DFT results

The reaction C6H17N2Si* + H2O → SiMe2(NMe2)2 + OH* at a full inhibitor layer of bis(dimethylamino)dimethylsilane (bound by SiMe2(NMe2)2 → SiC6H17N2* + ½ H2; 1.2 per nm²) on clean Pt(111) surface (1.67 nm² supercell, gas pressure 10 Pa) was studied in transition-state theory on r2SCAN+rVV10 (remark: this method missed its lab check on layers' densities and losses), where its Arrhenius activation energy of the reaction from the adsorbed state (250 °C) equals 1.61 eV, its log10 of the prefactor of the reaction from the adsorbed state in s⁻¹ (250 °C) equals 11.1, its log10 of the rate constant of the reaction from the adsorbed state in s⁻¹ (250 °C) equals -4.4, its log10 of the reverse rate constant in s⁻¹ (250 °C) equals 5.3, its Arrhenius activation energy of desorption of the gaseous product (250 °C) equals 1.60 eV and its log10 of the prefactor of desorption of the gaseous product in s⁻¹ (250 °C) equals 21.3.

Within transition-state theory on rev-vdW-DF2//r2SCAN+rVV10, the reaction AlEt3 → C6H14Al* + H* (by C-H scission; AlEt3 = triethylaluminium) at a full inhibitor layer of aniline (bound by aniline → C6H6N* + ½ H2; 5.4 per nm²) on clean Cu(111) surface (1.48 nm² supercell, gas pressure 10 Pa) (remark: not checked against measurements; from a constrained structure, not a true saddle; with estimated vibrations) is found to have a Arrhenius activation energy of the reaction from the adsorbed state (250 °C) of 4.10 eV, a log10 of the rate constant of the reaction from the adsorbed state in s⁻¹ (250 °C) of -27.0 and a log10 of the reaction probability per collision (250 °C) of -40.9.

The reaction RuCpEt(CO)2 → Ru(C5H5)(CO)2* + Et* (RuCpEt(CO)2 = dicarbonyl(cyclopentadienyl)(ethyl)ruthenium) on bare TiN(100) (1.16 nm² cell, gas at 10 Pa) was studied in transition-state theory on optB88-vdW//r2SCAN+rVV10 (remark: r2SCAN+rVV10 missed its lab check on sticking probabilities; a structure isn't fully relaxed), where its Arrhenius activation energy of the reaction from the adsorbed state (250 °C) equals 1.23 eV, its log10 of the rate constant of the reaction from the adsorbed state in s⁻¹ (250 °C) equals 3.4, its log10 of the reverse rate constant in s⁻¹ (250 °C) equals -3.4 and its log10 of the reaction probability per collision (250 °C) equals -1.7.

The reaction O-H* + Mo(PhEt)2 → O-Mo(PhEt)(PhEt·H)* (Mo(PhEt)2 = bis(ethylbenzene)molybdenum) on amorphous Si₂N₂O with surface coverages of 1.7 nm⁻² for NH₂, 3.4 nm⁻² for OH and 3.4 nm⁻² for NH (1.18 nm² supercell, gas pressure 10 Pa) was studied in transition-state theory on ωB97M-V//r2SCAN+rVV10 (remark: r2SCAN+rVV10 missed its lab check on sticking probabilities; a higher saddle may lie on the way; a lower path may exist; an unconfirmed saddle; from a constrained structure, not a true saddle; its edge-sharing tetrahedra may be unusually reactive; one patch of a glass that a learned potential made; the slab has a lower form), where its Arrhenius activation energy of the reaction from the adsorbed state (250 °C) equals 1.67 eV, its log10 of the rate constant of the reaction from the adsorbed state in s⁻¹ (250 °C) equals -4.2, its log10 of the reverse rate constant in s⁻¹ (250 °C) equals 5.6 and its log10 of the forward rate per site in s⁻¹, ignoring the reverse reaction (250 °C) equals -8.7.

The reaction Co(C5H5)* + H2 → CoH* + CpH on methylated amorphous SiO2 (a model of SiOCH), with 2.8 Si-CH3 and 1.4 OH per nm², carrying the product of O-H* + CoCp2 → O-Co(C5H5)* + CpH (1.45 nm² supercell, gas pressure 10 Pa) was studied in transition-state theory on HSE06-D3(BJ)//r2SCAN+rVV10 (remark: not checked against measurements; a spin crossing wasn't calculated; one patch of a glass that a learned potential made; the precursor's own reaction is doubtful; the slab may have a lower form), where its Arrhenius activation energy of the reaction from the adsorbed state (250 °C) equals 0.89 eV, its log10 of the rate constant of the reaction from the adsorbed state in s⁻¹ (250 °C) equals 3.5, its log10 of the reverse rate constant in s⁻¹ (250 °C) equals 10.3 and its log10 of the forward rate per site in s⁻¹, ignoring the reverse reaction (250 °C) equals -9.9.

Within transition-state theory on rev-vdW-DF2//r2SCAN+rVV10, the reaction Cl* + Hf(NMe2)4 → NMe2* + HfCl(NMe2)3 (Hf(NMe2)4 = tetrakis(dimethylamido)hafnium) on (0001) face of beta-Si₃N₄ with a mixed termination of 6.0 Cl and 6.0 NH per square nanometre (1.50 nm² supercell, gas pressure 10 Pa) (remark: this method missed its lab check on sticking probabilities) is found to have a Arrhenius activation energy of the reaction from the adsorbed state (250 °C) of 2.08 eV, a log10 of the rate constant of the reaction from the adsorbed state in s⁻¹ (250 °C) of -11.3, a log10 of the reverse rate constant in s⁻¹ (250 °C) of -17.5 and a log10 of the reaction probability per collision (250 °C) of -26.5.

The reaction O-H* + HfCpCl3 → O-HfCl3* + CpH (HfCpCl3 = trichloro(cyclopentadienyl)hafnium) at a full inhibitor layer of acetic acid (bound by AcOH + OH* → C2H3O2* + H2O; 6.7 per nm²), less one molecule per cell, on amorphous HfO2 with 6.7 OH per nm² (1.19 nm² cell, gas at 10 Pa) was studied in transition-state theory on r2SCAN+rVV10 (remark: not checked against measurements; a lower path may exist; a surface atom is drawn up, over an unknown barrier; an unconfirmed saddle; one patch of a glass that a learned potential made; the top may be a constrained point on the way into the layer; with estimated vibrations), where its Arrhenius activation energy of the reaction from the adsorbed state (250 °C) equals 1.92 eV, its log10 of the prefactor of the reaction from the adsorbed state in s⁻¹ (250 °C) equals 13.1, its log10 of the rate constant of the reaction from the adsorbed state in s⁻¹ (250 °C) equals -5.4, its log10 of the reverse rate constant in s⁻¹ (250 °C) equals 1.6 and its log10 of the reaction probability per collision (250 °C) equals -12.8.

The reaction CoCp(CO)2 → C7H4CoO2* + H* (by C-H scission; CoCp(CO)2 = dicarbonyl(cyclopentadienyl)cobalt) on bare Co(0001) (0.84 nm² cell, gas at 10 Pa) was studied in transition-state theory on rev-vdW-DF2//r2SCAN+rVV10 (remark: this method missed its lab check on sticking probabilities; with estimated vibrations), where its Arrhenius activation energy of the reaction from the adsorbed state (250 °C) equals 0.75 eV, its log10 of the rate constant of the reaction from the adsorbed state in s⁻¹ (250 °C) equals 6.0 and its log10 of the reaction probability per collision (250 °C) equals 0.0.